Computed values

[r2SCAN meta-GGA] MgFeZn [Imma]: mean Bader charge (Mg) = 1.54 e, mean Bader charge (Fe) = -0.70 e, mean Bader charge (Zn) = -0.83 e
[r2SCAN meta-GGA] Bi4F15 [R-3c]: mean Bader charge (Bi) = 2.58 e, mean Bader charge (F) = -0.69 e